harmonic transition-state theory on optB88-vdW//rev-vdW-DF2 predicts that the elementary step Al(Me-amd)I2* → AlI2* + Me-amd* on the Al-terminated NiAl(100) surface (Me-amd: N,N'-dimethylacetamidinate) (remark: the same calculation in rev-vdW-DF2 missed its lab check on barriers; an adsorbate has partly split; the surface itself rearranges; only an estimate, as no saddle converged; further bonds break past the saddle) has a log10 kb (s⁻¹ per site, unit coverages) at 300 °C of 3.5.

harmonic transition-state theory on RPBE//rev-vdW-DF2 predicts that the elementary step Si3H8* → SiH3SiH2* + SiH3* on CoSi(100) (Co/Si termination) precovered with 3.4 CH2CHCH2 per nm² (slab cell with a surface area of 1.17 nm²) (remark: the layer rearranges into a higher form than its reference, and a lower one may exist; the barrier may be far too high, as the path may not begin at the reactant's lowest pose; a lower path, on which other bonds change too, may exist) has a log10 kb (s⁻¹ per site, unit coverages) at 300 °C of -9.4.

harmonic transition-state theory on optB88-vdW//rev-vdW-DF2 predicts that the reaction Br2* → 2 Br* on Al-terminated γ-TiAl(110) (remark: the same calculation in rev-vdW-DF2 missed its lab check on barriers; no saddle, as the path falls straight to the products; a reactant or product has no intact minimum) has a log10 kb (s⁻¹ per site, unit coverages) at 300 °C of -6.9.

harmonic transition-state theory on RPBE//rev-vdW-DF2 predicts that the splitting of surface-bound SiF3N(CH3)2 into surface-bound SiF2N(CH3)2 and one fluorine adatom on the nickel/silicon-terminated (010) face of NiSi (b the shortest axis, c the longest) has a log10 kb (s⁻¹ per site, unit coverages) at 300 °C of -1.4 and a base-10 logarithm of the reactive sticking coefficient at 300 °C of -17.2.

harmonic transition-state theory on RPBE//rev-vdW-DF2 predicts that the elementary step CH3CH2OH* → CH3CHOH* + H* on I-covered Mo(110) with 5.3 preadsorbed I atoms per nm² (slab cell with a surface area of 1.12 nm²) (remark: the layer rearranges into a higher form than its reference, and a lower one may exist; the barrier may be too high, as the path starts above the reactants' lowest state) has a log10 kb (s⁻¹ per site, unit coverages) at 300 °C of 8.6.

harmonic transition-state theory on RPBE//rev-vdW-DF2 gives the bond scission step c-[CH(SiCl2)CHCHCHCH]* → c-[CH(SiCl)CHCHCHCH]* + Cl* on the Sc/Si termination of ScSi(010) (lattice constants c < a < b) (remark: the saddle is mainly another motion than the bond's breaking; further bonds break past the saddle) a log10 kb (s⁻¹ per site, unit coverages) at 300 °C of 3.1.

harmonic transition-state theory on r2SCAN+rVV10//rev-vdW-DF2 gives SiH3Cl* → SiH2Cl* + H* on Si-terminated C54-TiSi2(111) with preadsorbed N(CH3)2 at 3.7 nm⁻² (slab cell with a surface area of 1.36 nm²) (remark: the same calculation in rev-vdW-DF2 missed its lab check on clean surfaces' barriers; the layer rearranges into a higher form than its reference, and a lower one may exist; no saddle, as the path falls straight to the products) a log10 kb (s⁻¹ per site, unit coverages) at 300 °C of 10.0.

harmonic transition-state theory on r2SCAN+rVV10//rev-vdW-DF2 predicts that the reaction Hf(MeCp)2(NH)* + H* → Hf(MeCp)(NH)* + MeCpH* on Hf/N-terminated HfN(100) (MeCpH: 1-methylcyclopentadiene) (remark: the same calculation in rev-vdW-DF2 missed its lab check on barriers; the barrier may be far too high, as the path may not begin at the reactant's lowest pose; only an estimate, as no saddle converged) has a log10 kb (s⁻¹ per site, unit coverages) at 300 °C of 3.7.

harmonic transition-state theory on rev-vdW-DF2 predicts that the reaction RhO(Cp)* → RhO* + (Cp)* on Rh(100) (remark: this method missed its lab check on barriers) has a log10 kb (s⁻¹ per site, unit coverages) at 300 °C of 4.9.

harmonic transition-state theory on RPBE//rev-vdW-DF2 predicts that the reaction TaH2(NH3)Cp2* → TaH2(NH2)Cp2* + H* on N-terminated ε-TaN(10-11) (remark: the saddle is mainly another motion than the bond's breaking) has a log10 kb (s⁻¹ per site, unit coverages) at 300 °C of -7.7.

harmonic transition-state theory on optB88-vdW//rev-vdW-DF2 gives the reaction Ru(C6H6)(chd)* → Ru(cyclo[CH2CHCHCHCHCH])(C6H6)* + H* on Ru(10-11) (chd: 1,3-cyclohexadiene) (remark: the same calculation in rev-vdW-DF2 missed its lab check on barriers; an adsorbate's ring lies on the surface, and has nearly left its metal) a log10 kb (s⁻¹ per site, unit coverages) at 300 °C of -24.0.

harmonic transition-state theory on RPBE//rev-vdW-DF2 predicts that H atom transfer from adsorbed C2H6 to the Si-terminated Mo5Si3(110) surface, leaving C2H5* (remark: the barrier may be too low, as DFT didn't follow the whole path) has a log10 kb (s⁻¹ per site, unit coverages) at 300 °C of 0.8 and a base-10 logarithm of the reactive sticking coefficient at 300 °C of -15.3.

harmonic transition-state theory on RPBE//rev-vdW-DF2 gives the reaction AlH(CH3)2* → AlH(CH3)* + CH3* on Al-terminated Al3Ta(110) precovered with 5.7 I per nm² (1.4 nm² cell) (remark: the layer rearranges into a higher form than its reference, and a lower one may exist; an adsorbed state may be short-lived; only an estimate, as no saddle converged; further bonds break past the saddle) a log10 kb (s⁻¹ per site, unit coverages) at 300 °C of 10.9.

harmonic transition-state theory on RPBE//rev-vdW-DF2 predicts that SiH2Cl2* dissociation into SiHCl2* and H* on Si-terminated Mo3Si(110) with 8.9 preadsorbed Cl atoms per nm² (slab cell with a surface area of 1.35 nm²) (remark: the layer rearranges into a higher form than its reference, and a lower one may exist; the barrier may be too low, as DFT didn't follow the whole path) has a log10 kb (s⁻¹ per site, unit coverages) at 300 °C of 5.2.

harmonic transition-state theory on rev-vdW-DF2 predicts that the reaction CH* → C* + H* on Al/Cu-terminated θ-CuAl2(101) (remark: this method missed its lab check on barriers; the surface itself rearranges) has a log10 kb (s⁻¹ per site, unit coverages) at 300 °C of 4.6.

harmonic transition-state theory on r2SCAN+rVV10//rev-vdW-DF2 gives the elementary reaction Co(CH3N(CH3)CH2CHN(CH3)CH3)Cl2* → CoCl2* + CH3N(CH3)CH2CHN(CH3)CH3* on the Si termination of CoSi2(111) (remark: the same calculation in rev-vdW-DF2 missed its lab check on barriers) a log10 kb (s⁻¹ per site, unit coverages) at 300 °C of 7.0.

harmonic transition-state theory on RPBE//rev-vdW-DF2 gives the reaction BH3* + Cl* → BH2* + HCl* on Ir(111) precovered with 7.8 Cl per nm² (slab cell with a surface area of 1.03 nm²) (remark: the layer rearranges into a higher form than its reference, and a lower one may exist; an adsorbed state may be short-lived; the search may have missed a lower arrangement of the layer; further bonds break past the saddle) a log10 kb (s⁻¹ per site, unit coverages) at 300 °C of 0.6.

harmonic transition-state theory on r2SCAN+rVV10//rev-vdW-DF2 predicts that the reaction CH4* → CH3* + H* on Si-terminated tetragonal MoSi2(112) precovered with 6.5 CH3 per nm² (1.24 nm² cell) (remark: the same calculation in rev-vdW-DF2 missed its lab check on clean surfaces' barriers; the surface itself rearranges; the layer rearranges into a higher form than its reference, and a lower one may exist; an adsorbed state may be short-lived; the layer has a lower arrangement that the search missed; may include a further rebuilding of the surface) has a log10 kb (s⁻¹ per site, unit coverages) at 300 °C of 1.1.

harmonic transition-state theory on r2SCAN+rVV10//rev-vdW-DF2 predicts that SiH3CH3* dissociation into SiH2CH3* and H* on the Si-terminated (112) surface of tetragonal WSi2 with 8.0 preadsorbed Cl atoms per nm² (slab cell with a surface area of 1.24 nm²) (remark: the same calculation in rev-vdW-DF2 missed its lab check on clean surfaces' barriers; the surface itself rearranges; the layer rearranges into a higher form than its reference, and a lower one may exist; the layer rearranges into a lower form than its reference; the layer has a lower arrangement that the search missed; counts from the reactant's rearranged layer; the top may be too high, as its layer is in a higher form than the reactant's; may include a further rebuilding of the surface) has a log10 kb (s⁻¹ per site, unit coverages) at 300 °C of -2.2.